Computed values

According to r²SCAN + T-matrix and Boltzmann transport, a lead atom occupying an indium lattice site in In1 P1 (charge +1, no free-carrier scattering, 1e20 defects/cm³) (remark: this method missed its lab check on dopants that give free carriers) has a mean rate of pure mass-difference scattering of phonons by defects at 0.5 THz of 0.037 ns⁻¹, a mean rate of pure mass-difference scattering of phonons by defects at 1 THz of 1.2 ns⁻¹, a mean rate of pure mass-difference scattering of phonons by defects at 1.5 THz of 34 ns⁻¹, a mean rate of pure mass-difference scattering of phonons by defects at 2 THz of 24 ns⁻¹ and a mean rate of pure mass-difference scattering of phonons by defects at 3 THz of 14 ns⁻¹. According to rev-vdW-DF2, one sulfur atom incorporated on the silicon sublattice in the outermost plane of the silicon-terminated (011) face of PtSi (axes b < a < c) (remark: this method missed its lab check on pure metals; metastable, as the impurity lies lower away from the site) has a substitution energy of S for Si (S referenced to gas-phase H2S minus H2, Si to solid Si) of 0.09 eV and a segregation energy ΔE_seg referenced to a like site 5.1 Å beneath the surface (negative values favour this site) of -1.67 eV. At the GGA-PBEsol level, rutile TiO2 ((110) film clamped to the lattice of RuO2, space group Cmm2, the ideal rutile cell's axes a ≤ b) (remark: the same calculation in r2SCAN+rVV10 missed its lab check; the cell is polar, so this may be a frozen ferroelectric's response; r2SCAN+rVV10 missed a lab check of how strain shifts anatase's soft mode; undoped rutile TiO2 comes out much too soft) shows a soft-mode frequency (E ∥ a) of 141 1/cm, a soft-mode wavenumber along b of 141 1/cm, a polar soft-mode frequency ωSM along c of 171 1/cm, a soft-mode fraction of the ionic dielectric constant along a of 0.61, a soft-mode fraction of the ionic dielectric constant along b of 0.61 and a fraction of the c-axis ionic permittivity due to the soft mode of 0.14. According to ωB97M-V/SMD//B3LYP-D4, the aqueous cleavage of the Si-Si bond of SiH2(OH)-SiH(SiH3)2 (a cluster model of silicon) by HF2⁻ (3 further explicit waters, etchant at 1 mol/L, associative path) (remark: this method missed its lab check) has a ΔG(separated reactants → product complex) at 25 °C of -104.0 kJ/mol. At the ωB97X-D3(BJ) level, gaseous GaCl2(dmae)⁻ (doublet, rearranged, anion of: dichloro(2-dimethylaminoethoxo)gallium) shows a Ga Hirshfeld charge of 0.21 e, a Hirshfeld partial charge on each chlorine atom of -0.37 e, a spin population (Hirshfeld) of the gallium atom of 0.71 and a Hirshfeld ρs per Cl atom of 0.10. At the r²SCAN-D4//ωB97X-D3(BJ) level, the gas-phase protolysis MoO2Br2 + HN(CH3)2 → MoO2(N(CH3)2)Br + HBr (remark: the same calculation in ωB97M-V missed its lab check on transition metals' reaction enthalpies) shows a ΔHr(T = 298 K) of 12.6 kJ/mol. According to PBEsol on HSE06 geometries, the silicon self-interstitial in beta-SiC (3C polytype, charge +1, spin 1/2, about Cs symmetry, nucleus: Si with 3 C at 1.75 to 1.95 Å and 4 Si at 2.14 to 2.48 Å, part of the defect and with the most spin) (remark: this charge is never the stable one; the state is in doubt) has a net unpaired spin inside the atomic Voronoi polyhedron of 0.266 electrons. According to r²SCAN on r²SCAN+rVV10 geometries, one H2O molecule in non-crystalline Ga2O3 (at one cell's lowest site, centred 2.3 Å from the nearest atom of the undisturbed glass, closest contact H to O 1.68 Å) (remark: not checked against measurements; a learned potential made the glass; for the intact gas, which may also react with the glass) has a solution energy (relative to the free gas, negative if bound) of -0.59 eV. According to RPBE//r²SCAN+rVV10, the reaction Hf(NO3)4 → HfN3O10* + O* + NO* (in which further bonds part too) on clean (110) facet of W (1.13 nm² cell) (remark: not checked against measurements; other bonds change too) has a reaction energy before product desorption, relative to the separated reactants of -7.60 eV. According to r²SCAN+rVV10, Mo adatom on freestanding perfect graphene, biaxially stretched by 4% (where it lands) (remark: this method missed its lab check) has a vertical distance from the sheet midplane of 2.42 Å. At the r²SCAN+rVV10 level, the reaction AlMe3 → AlMe2* + Me* (AlMe3 = trimethylaluminium) at a full inhibitor layer of butanethiol (bound by BuSH → C4H9S* + ½ H2; 6.1 per nm²), less one molecule per cell, on clean (111) facet of Cu (1.48 nm² cell) (remark: not checked against measurements) shows a reaction energy before product desorption, relative to the separated reactants of -0.20 eV. According to ωB97M-V//ωB97X-D3(BJ), gaseous NI2 (name: nitrogen diiodide) has a change in anion energy upon optimization from the neutral structure to loosely bound fragments of -0.29 eV. At the ωB97M-V//PBE0-D3(BJ) level, the gas-phase reaction Si(NEt2)4 → Si(NHEt)(NEt2)3 + C2H4 (remark: not checked against measurements) shows a 298 K reaction enthalpy of 75.4 kJ/mol, a reaction Gibbs energy, ΔrG, at T = 298 K and p = 1 bar of 17 kJ/mol, a reaction Gibbs energy, ΔrG, at T = 500 K and p = 1 bar of -21 kJ/mol and a reaction Gibbs energy, ΔrG, at T = 700 K and p = 1 bar of -58 kJ/mol. According to transition-state theory on r²SCAN+rVV10, the ligand transfer Cl* + HCOOH → HCOO* + HCl, which hands HCOO to a top Ni atom (originally bonded to 5 Cl) on (10-14) NiCl2 surface (1.44 nm² cell) (remark: this method missed its lab check on barriers; a lower path may exist; the products lie above the transition state) has a log10(rate/s⁻¹) per free site, from the gas at 1 Torr and 150 °C of 0.1, a log10(rate/s⁻¹) per free site, from the gas at 1 Torr and 250 °C of 0.3, a log10(rate/s⁻¹) per free site, from the gas at 1 Torr and 350 °C of 0.4, a log10 k (k in s⁻¹) at 150 °C, starting from the adsorbed state of 0.7, a log10 k (k in s⁻¹) at 250 °C, starting from the adsorbed state of 3.0 and a log10 k (k in s⁻¹) at 350 °C, starting from the adsorbed state of 4.6. At the r²SCAN+rVV10 level, a gain peak (mostly the Si-H stretch of SiH bonded to Ge and two Si) in the infrared difference spectrum (after less before, reacting groups only, field normal to the surface, 20 cm-1 line width) of the step Si2H6(g) → Si2H5* + H* (at the two atoms of one dimer (bare Si and bare Ge)) on otherwise H-passivated Si(001)-(2×1) surface (2.4 nm² cell) (remark: not checked against measurements; this method's intensities are noisy on Si and Ge, and weak ones by twofold or more; the product may have lower forms) shows an IR intensity gain per cell, expressed as a single line of equal peak height of 13 km/mol. According to r²SCAN+rVV10, monoclinic HfO2 (P21/c) (clamped to the polar phase's (011) plane at +3% biaxial strain, in its own lowest orientation) has a mean Z* of Hf of 5.16 e and a mean Z* of O of -2.58 e.